{"compound": "Rh₅Sn₃", "space_group": "#55", "method": "r²SCAN", "L* value": 81, "a* value": -1, "CIELAB b* (+ yellow, − blue)": 5, "CIELAB chroma C*": 5}
{"compound": "La₂Mg₉Y", "space_group": "#166", "method": "r²SCAN", "L* value": 84, "a* value": 0.00, "CIELAB b* (+ yellow, − blue)": 4, "CIELAB chroma C*": 4}
{"compound": "Cu₂Pt₂Zn₇", "space_group": "#44", "method": "r²SCAN", "L* value": 81, "a* value": 4, "CIELAB b* (+ yellow, − blue)": 5, "CIELAB chroma C*": 7}
{"compound": "Ca₂La₂Ru", "space_group": "#123", "method": "r²SCAN", "L* value": 81, "a* value": -2, "CIELAB b* (+ yellow, − blue)": 10, "CIELAB chroma C*": 10}
{"compound": "LaOs₂Si₂", "space_group": "#139", "method": "r²SCAN", "L* value": 68, "a* value": -4, "CIELAB b* (+ yellow, − blue)": -1, "CIELAB chroma C*": 4}
{"compound": "AlRuZr", "space_group": "#63", "method": "r²SCAN", "L* value": 76, "a* value": -3, "CIELAB b* (+ yellow, − blue)": 2, "CIELAB chroma C*": 4}
{"compound": "Mg₂RuSc₃", "space_group": "#123", "method": "r²SCAN", "L* value": 77, "a* value": 2, "CIELAB b* (+ yellow, − blue)": 1, "CIELAB chroma C*": 2}
{"compound": "PdGa3Sn", "space_group": "P21/m", "method": "r²SCAN", "L* value": 90, "a* value": 0.00, "CIELAB b* (+ yellow, − blue)": 0.00, "CIELAB chroma C*": 0.00}
{"compound": "Bi₅MnNd₃", "space_group": "#193", "method": "r2SCAN+rVV10", "L* value": 78, "a* value": -1, "CIELAB b* (+ yellow, − blue)": 2, "CIELAB chroma C*": 2}
{"compound": "CrO₄Pt", "space_group": "#109", "method": "r²SCAN", "L* value": 58, "a* value": -4, "CIELAB b* (+ yellow, − blue)": 0.00, "CIELAB chroma C*": 4}
{"compound": "AsLa₂O₂", "space_group": "#139", "method": "r²SCAN", "L* value": 38, "a* value": 11, "CIELAB b* (+ yellow, − blue)": -14, "CIELAB chroma C*": 18}
{"compound": "Bi₃Pd₂Sr₂", "space_group": "#63", "method": "r2SCAN+rVV10", "L* value": 76, "a* value": 2, "CIELAB b* (+ yellow, − blue)": 8, "CIELAB chroma C*": 8}